Calculated properties

Within HSE06, the (11-20) surface plane of Li2MgN2Zn [R3m, No. 160] (3.5 Å thick film) is found to have an E_vac − E_CBM of 2.03 eV.

Within r2SCAN, the (11-20) surface of Pb2TaRuO6 [R-3] (8.5 Å film) is found to have an E_vac − E_CBM of 4.36 eV.

Within HISS, germanium replacing silicon (Ge_Si) in a sheet of ScSe3Si (1 out of 8) is found to have an E_vac − E_CBM of 4.54 eV.

The (10-11) surface of MgAgCl3 [R-3] (10.7 Å film) was studied in PBEsol, where its E_vac − E_CBM equals 3.73 eV.

The (010) surface plane of AuCsPRb [Ama2, No. 40] (19.0 Å thick film) was studied in HISS, where its E_vac − E_CBM equals 1.85 eV.

The (11-20) surface plane of AlN2Ta [P3m1, No. 156] (6.2 Å thick film) was studied in HSEsol, where its E_vac − E_CBM equals 2.93 eV.

Within HISS+SOC, the (100) surface plane of zircon LuO4V (7.0 Å thick film) is found to have an E_vac − E_CBM of 3.66 eV.

Within HSE06, sulfur replacing fluorine (S_F) in a sheet of AcBrFI (1 out of 9) (remark: doubtful) is found to have an E_vac − E_CBM of 5.52 eV.

Within BLYP, the (100) surface plane of AlAs3In2 [C2, No. 5] (12.6 Å thick film) is found to have an E_vac − E_CBM of 3.72 eV.

The (11-20) surface plane of AsCa2I [R-3m, No. 166] (6.5 Å thick film) was studied in r2SCAN, where its E_vac − E_CBM equals 2.59 eV.

Within r2SCAN, the (100) surface plane of Cl4Cs2I2Pd [I4/mmm, No. 139] (12.1 Å thick film) is found to have an E_vac − E_CBM of 5.65 eV.

Within HSE06, the (100) surface of ScAlN2 [P4/nmm] (12.3 Å film) is found to have an E_vac − E_CBM of 2.67 eV.

The (010) surface plane of K2PtSb2 [Cmcm, No. 63] (14.5 Å thick film) was studied in r2SCAN, where its E_vac − E_CBM equals 1.90 eV.

Within EV93, the (11-20) surface plane of HgS3TeZn3 [P3m1, No. 156] (6.0 Å thick film) is found to have an E_vac − E_CBM of 3.36 eV.

The (0001) surface plane of CmCl3 [P6_3/m, No. 176] (10.3 Å thick film) was studied in r2SCAN, where its E_vac − E_CBM equals 3.83 eV.

Within PBEsol, the (110) surface of Zn2SnO4 [Cmmm] (9.6 Å film) is found to have an E_vac − E_CBM of 5.11 eV. In experiments on Zn2SnO4 (Fd-3m), the electron affinity is 4.1 eV.

Within r2SCAN, the (100) surface of Mg2ZnN2 [C2/m] (18.5 Å film) is found to have an E_vac − E_CBM of 3.43 eV.

Within revTPSS, the (100) surface plane of Ag3AsSe4 [Pmn2_1, No. 31] (15.9 Å thick film) is found to have an E_vac − E_CBM of 4.42 eV.

Within HSE06, the (110) surface plane of As3GaIn2 [C222_1, No. 20] (11.3 Å thick film) is found to have an E_vac − E_CBM of 3.66 eV.

Within PBEsol, the (110) surface plane of F2Ra [Fm-3m, No. 225] (9.0 Å thick film) is found to have an E_vac − E_CBM of 0.96 eV.

The (100) surface plane of CuKO2 [Cmcm, No. 63] (6.7 Å thick film) was studied in GAM, where its E_vac − E_CBM equals 3.67 eV.

Within HISS+SOC, the (110) surface of Ta2SnO6 [C2/m] (3.5 Å film) (remark: doubtful: the cell's symmetry or starting geometry may have kept it from a lower structure) is found to have an E_vac − E_CBM of 3.59 eV.

A sheet of CuAsSe2 [Pnma] (1 layer) was studied in HSE12s+SOC, where its E_vac − E_CBM equals 4.46 eV.

The (010) surface plane of Cs2PbSn2Te4 [C2/m, No. 12] (6.6 Å thick film) was studied in r2SCAN, where its E_vac − E_CBM equals 3.00 eV.

The (101) surface plane of NaO2Tl [I4_1/amd, No. 141] (8.5 Å thick film) was studied in HSE06, where its E_vac − E_CBM equals 3.32 eV.

Within r2SCAN, a sheet of In2S4Zn (remark: doubtful) is found to have an E_vac − E_CBM of 4.14 eV.

The (100) surface plane of CaHfO8V2 [I-4m2, No. 119] (10.5 Å thick film) was studied in PBEsol+U, where its E_vac − E_CBM equals 4.42 eV.

Within LDA, the (010) surface plane of Ge3O4 [Pbam, No. 55] (20.9 Å thick film) is found to have an E_vac − E_CBM of 4.14 eV.

The (11-20) surface plane of ordered Hg0.4Zn0.6Te [R3m, No. 160] (4.4 Å thick film) was studied in PBEsol, where its E_vac − E_CBM equals 3.47 eV.

The (11-20) surface of KNaHg2Br6 [R-3] (10.7 Å film) was studied in HSE12+SOC, where its E_vac − E_CBM equals 3.76 eV.

Within HSE06, the (100) surface plane of CdO6SnW [P4_2nm, No. 102] (7.3 Å thick film) is found to have an E_vac − E_CBM of 4.63 eV.

Within LDA, the (010) surface plane of AsBi3Se3 [P2_1/m, No. 11] (8.4 Å thick film) is found to have an E_vac − E_CBM of 4.36 eV.